Task: estimate the LAK on r2SCAN geometries result for an O atom (bonded to 2 In, 1 Ga and 1 Zn; 3.49 Å from the defect) at interstitial H (charge +1; as a hydroxyl; nearest metals Ga at 2.4 Å, In at 2.6 Å, In at 2.8 Å, Zn at 2.9 Å and Ga at 3.1 Å) in melt-quenched amorphous InGaZnO4 (quench rate 270 K/ps) (remark: such values missed their lab check; a learned potential made the glass).
Answer: nuclear quadrupole coupling constant C_Q of ¹⁷O 2.84 MHz